Simulation summary

| Crystal | Symmetry | Theory | Calculated E_gap [eV] |
|---|---|---|---|
| AgLaO₂ | R-3m | PBE | 2.78 |
| cubic perovskite strontium zirconium trioxide | - | HSEsol | 4.83 |